DFT results

1. ScZnInO4 (R3m): PBE hole effective mass (harmonic mean over directions) 2.275 mₑ, arithmetic mean of the Voigt and Reuss shear moduli 44.51 GPa, E_Hill 120.9 GPa, stiffness matrix element C11 219.7 GPa, stiffness matrix element C12 144.1 GPa